According to rev-vdW-DF2 with HSE06 band edges, Hf replacing Ga (Hf_{Ga}) in β-Ga2O3 (4i site, CN = 6 (O), d_avg = 2.00 Å, each μ equal to that of the pure element) (remark: not checked against measurements) has a formation energy with the Fermi level at midgap of -4.78 eV and a thermodynamically stable charge state at EF = E_VBM + Eg/2 of 1 e.
According to rev-vdW-DF2 with HSE06 band edges, Ba replacing Ge (Ba_{Ge}) in zinc-blende Ge0.5Si0.5 (each chemical potential set to the energy per atom of the pure element) (remark: not converged with the cell's size; not checked against measurements) has a formation energy with the Fermi level at midgap of 2.74 eV and a thermodynamically stable charge state at EF = E_VBM + Eg/2 of -1 e.
At the HSE06 hybrid DFT level, Pt replacing Mo (Pt_{Mo}) in molybdenite (MoS2) (space group P6_3/mmc) (each chemical potential set to the energy per atom of the pure element) (remark: a hybrid suits this metal reservoir poorly; not checked against measurements) shows a formation energy with the Fermi level at midgap of 4.92 eV, a thermodynamically stable charge state at EF = E_VBM + Eg/2 of -1 e, an E_form at the VBM (q = 0) of 5.00 eV, an E_form at the VBM (q = -1) of 5.65 eV and an E_form at the VBM (q = -2) of 7.04 eV.
At the r²SCAN with HSE06 band edges level, C replacing Hf (C_{Hf}) in baddeleyite-type HfO2 (growth conditions chosen to minimise the dopant's formation energy, chemical potentials of -1.89 eV (C) and -9.21 eV (Hf) referenced to the elements) (remark: not checked against measurements) shows a formation energy with the Fermi level at midgap of 2.19 eV.
At the rev-vdW-DF2 with HSE06 band edges level, La replacing Cd (La_{Cd}) in hawleyite (CdS) (each chemical potential set to the energy per atom of the pure element) (remark: not checked against measurements) shows a formation energy with the Fermi level at midgap of -3.07 eV and a thermodynamically stable charge state at EF = E_VBM + Eg/2 of 1 e.
At the rev-vdW-DF2 with HSE06 band edges level, Co replacing B (Co_{B}) in c-BN (each chemical potential set to the energy per atom of the pure element) (remark: not checked against measurements) shows a formation energy with the Fermi level at midgap of 7.26 eV and a thermodynamically stable charge state at EF = E_VBM + Eg/2 of -1 e.
At the HSE06 hybrid DFT level, Si replacing Ga (Si_{Ga}) in zinc-blende GaAs (space group F-43m) (each chemical potential set to the energy per atom of the pure element) (remark: not checked against measurements) shows a formation energy with the Fermi level at midgap of 0.96 eV, a thermodynamically stable charge state at EF = E_VBM + Eg/2 of 1 e and an E_form at the VBM (q = +1) of 0.28 eV.
According to r²SCAN with HSE06 band edges, a Ru interstitial defect (Ru_{i}) in bromellite (BeO) (optimal growth conditions for doping, Ru at 0 eV on a chemical-potential scale where the pure element is 0) (remark: a lower state may be missing; an unsure finite-size correction; not checked against measurements) has a formation energy with the Fermi level at midgap of 12.08 eV.
At the HSE06 hybrid DFT level, La replacing Hf (La_{Hf}) in ordered Hf0.5Zr0.5O2 (space group Cmmm) (each chemical potential set to the energy per atom of the pure element) (remark: a lower state may be missing; a hybrid suits this metal reservoir poorly; not checked against measurements) shows a formation energy with the Fermi level at midgap of 2.04 eV, a thermodynamically stable charge state at EF = E_VBM + Eg/2 of -1 e, an E_form at the VBM (q = +1) of 3.90 eV, an E_form at the VBM (q = 0) of 4.29 eV and an E_form at the VBM (q = -1) of 4.69 eV.
At the r²SCAN with HSE06 band edges level, As replacing O (As_{O}) in anatase TiO2 (each chemical potential set to the energy per atom of the pure element) (remark: an unsure finite-size correction; not checked against measurements) shows a formation energy with the Fermi level at midgap of -0.09 eV and a thermodynamically stable charge state at EF = E_VBM + Eg/2 of 7 e.
At the HSE06 hybrid DFT level, a Co interstitial defect (Co_{i}) in 3C-SiC (each chemical potential set to the energy per atom of the pure element) (remark: a lower state may be missing; a hybrid suits this metal reservoir poorly; not checked against measurements) shows a formation energy with the Fermi level at midgap of 4.00 eV, a thermodynamically stable charge state at EF = E_VBM + Eg/2 of 1 e, an E_form at the VBM (q = +2) of 2.65 eV, an E_form at the VBM (q = +1) of 2.89 eV, an E_form at the VBM (q = 0) of 4.41 eV and an E_form at the VBM (q = -1) of 6.39 eV.
At the HSE06 hybrid DFT level, an As interstitial defect (As_{i}) in 2H-MoSe2 (each chemical potential set to the energy per atom of the pure element) (remark: a lower state may be missing; not checked against measurements) shows a formation energy with the Fermi level at midgap of 3.66 eV, a thermodynamically stable charge state at EF = E_VBM + Eg/2 of -1 e, an E_form at the VBM (q = +3) of 3.47 eV, an E_form at the VBM (q = +2) of 3.49 eV, an E_form at the VBM (q = 0) of 3.92 eV and an E_form at the VBM (q = -1) of 4.36 eV.
At the rev-vdW-DF2 with HSE06 band edges level, W replacing Zr (W_{Zr}) in tetragonal ZrO2 (each chemical potential set to the energy per atom of the pure element) (remark: not checked against measurements) shows a formation energy with the Fermi level at midgap of 4.34 eV and a thermodynamically stable charge state at EF = E_VBM + Eg/2 of 2 e.
At the rev-vdW-DF2 with HSE06 band edges level, B replacing Ba (B_{Ba}) in rhombohedral BaTiO3 (each chemical potential set to the energy per atom of the pure element) (remark: not checked against measurements) shows a formation energy with the Fermi level at midgap of 3.34 eV and a thermodynamically stable charge state at EF = E_VBM + Eg/2 of 1 e.
According to r²SCAN with HSE06 band edges, Zn replacing Ta (Zn_{Ta}) in Aurivillius-phase SrBi2Ta2O9 (space group Cmc2_1) (each chemical potential set to the energy per atom of the pure element) (remark: not checked against measurements) has a formation energy with the Fermi level at midgap of 8.30 eV and a thermodynamically stable charge state at EF = E_VBM + Eg/2 of -3 e.
At the rev-vdW-DF2 with HSE06 band edges level, a Mg interstitial defect (Mg_{i}) in hafnon (HfSiO4) (each chemical potential set to the energy per atom of the pure element) (remark: a lower state may be missing; not checked against measurements) shows a formation energy with the Fermi level at midgap of 0.73 eV and a thermodynamically stable charge state at EF = E_VBM + Eg/2 of 2 e.
According to r²SCAN with HSE06 band edges, Sn replacing In (Sn_{In}) in hexagonal InN (each chemical potential set to the energy per atom of the pure element) (remark: an unsure finite-size correction; not checked against measurements) has a formation energy with the Fermi level at midgap of -1.10 eV and a thermodynamically stable charge state at EF = E_VBM + Eg/2 of 1 e.
At the rev-vdW-DF2 with HSE06 band edges level, Mo on Cd's site in wurtzite CdSe (space group P63mc) (with the pure elements as reservoirs) (remark: not checked against measurements) shows a formation energy with the Fermi level at midgap of 2.27 eV and a thermodynamically stable charge state at EF = E_VBM + Eg/2 of 2 e.
At the HSE06 hybrid DFT level, P replacing Si (P_{Si}) in β-Si3N4 (each chemical potential set to the energy per atom of the pure element) (remark: not checked against measurements) shows a formation energy with the Fermi level at midgap of 2.95 eV, a thermodynamically stable charge state at EF = E_VBM + Eg/2 of 1 e, an E_form at the VBM (q = +1) of 0.07 eV, an E_form at the VBM (q = -1) of 8.10 eV and an E_form at the VBM (q = -3) of 18.05 eV.
According to rev-vdW-DF2 with HSE06 band edges, an Ar interstitial defect (Ar_{i}) in 2H-WS2 (space group P6_3/mmc) (each chemical potential set to the energy per atom of the pure element) (remark: a lower state may be missing; not converged with the cell's size; not checked against measurements) has a formation energy with the Fermi level at midgap of 3.77 eV and a thermodynamically stable charge state at EF = E_VBM + Eg/2 of 0.00 e.
At the HSE06 hybrid DFT level, B replacing O (B_{O}) in alpha-quartz GeO2 (each chemical potential set to the energy per atom of the pure element) (remark: not checked against measurements) shows a formation energy with the Fermi level at midgap of 3.27 eV, a thermodynamically stable charge state at EF = E_VBM + Eg/2 of 1 e, an E_form at the VBM (q = +3) of -5.34 eV, an E_form at the VBM (q = +1) of 0.35 eV and an E_form at the VBM (q = -1) of 9.25 eV.
At the rev-vdW-DF2 with HSE06 band edges level, a Ni interstitial defect (Ni_{i}) in Pb2ZrTiO6 (space group R3m) (each chemical potential set to the energy per atom of the pure element) (remark: a lower state may be missing; not checked against measurements) shows a formation energy with the Fermi level at midgap of 1.26 eV and a thermodynamically stable charge state at EF = E_VBM + Eg/2 of 2 e.
At the r²SCAN with HSE06 band edges level, Cu replacing Zn (Cu_{Zn}) in wurtzite ZnO (each chemical potential set to the energy per atom of the pure element) (remark: not checked against measurements) shows a formation energy with the Fermi level at midgap of 2.58 eV and a thermodynamically stable charge state at EF = E_VBM + Eg/2 of 0.00 e.
According to HSE06 hybrid DFT, Gd replacing Mg (Gd_{Mg}) in MgO (space group Fm-3m) (each chemical potential set to the energy per atom of the pure element) (remark: a lower state may be missing; the guest's 4f shell is frozen; not checked against measurements) has a formation energy with the Fermi level at midgap of 0.38 eV, a thermodynamically stable charge state at EF = E_VBM + Eg/2 of 1 e and an E_form at the VBM (q = +1) of -2.89 eV.
According to HSE06 hybrid DFT, Pt replacing In (Pt_{In}) in zinc-blende InP (each chemical potential set to the energy per atom of the pure element) (remark: a hybrid suits this metal reservoir poorly; not checked against measurements) has a formation energy with the Fermi level at midgap of 1.78 eV, a thermodynamically stable charge state at EF = E_VBM + Eg/2 of 0.00 e, an E_form at the VBM (q = +1) of 1.41 eV, an E_form at the VBM (q = 0) of 1.78 eV, an E_form at the VBM (q = -1) of 2.58 eV and an E_form at the VBM (q = -2) of 3.90 eV.
According to r²SCAN with HSE06 band edges, Sn replacing B (Sn_{B}) in c-BP (each chemical potential set to the energy per atom of the pure element) (remark: not converged with the cell's size; not checked against measurements) has a formation energy with the Fermi level at midgap of 4.98 eV and a thermodynamically stable charge state at EF = E_VBM + Eg/2 of 1 e.
According to HSE06 hybrid DFT, a Ni interstitial defect (Ni_{i}) in β-MoSi2 (each chemical potential set to the energy per atom of the pure element) (remark: an unsure finite-size correction; a lower state may be missing; a hybrid suits this metal reservoir poorly; not checked against measurements) has a formation energy with the Fermi level at midgap of 1.82 eV, a thermodynamically stable charge state at EF = E_VBM + Eg/2 of 0.00 e and an E_form at the VBM (q = 0) of 1.82 eV.
At the rev-vdW-DF2 with HSE06 band edges level, B replacing As (B_{As}) in As2Se3 (space group C2/m) (4i site, CN = 6 (Se), d_avg = 2.69 Å, each μ equal to that of the pure element) (remark: not checked against measurements) shows a formation energy with the Fermi level at midgap of 0.79 eV and a thermodynamically stable charge state at EF = E_VBM + Eg/2 of 0.00 e.
According to r²SCAN+rVV10 with HSE06 band edges, Mn replacing Ga (Mn_{Ga}) in zinc-blende GaSb (space group F-43m) (each chemical potential set to the energy per atom of the pure element) (remark: an unsure finite-size correction; not checked against measurements) has a formation energy with the Fermi level at midgap of 0.51 eV and a thermodynamically stable charge state at EF = E_VBM + Eg/2 of -1 e.
At the HSE06 hybrid DFT level, a Mg interstitial defect (Mg_{i}) in ZnTe (space group F-43m) (each chemical potential set to the energy per atom of the pure element) (remark: a lower state may be missing; not checked against measurements) shows a formation energy with the Fermi level at midgap of 1.31 eV, a thermodynamically stable charge state at EF = E_VBM + Eg/2 of 2 e and an E_form at the VBM (q = +2) of -1.02 eV.
At the r²SCAN+rVV10 with HSE06 band edges level, H replacing Se (H_{Se}) in orthorhombic Sb2Se3 (at the 4c position, 3 × Sb at ⟨d⟩ = 2.87 Å, Δμ = 0 for every species exchanged, relative to its elemental phase) (remark: not checked against measurements) shows a formation energy with the Fermi level at midgap of 1.29 eV and a thermodynamically stable charge state at EF = E_VBM + Eg/2 of 1 e.
At the rev-vdW-DF2 with HSE06 band edges level, In on W's site in 2H-WSe2 (space group P63/mmc) (with the pure elements as reservoirs) (remark: not checked against measurements) shows a formation energy with the Fermi level at midgap of 3.87 eV and a thermodynamically stable charge state at EF = E_VBM + Eg/2 of -1 e.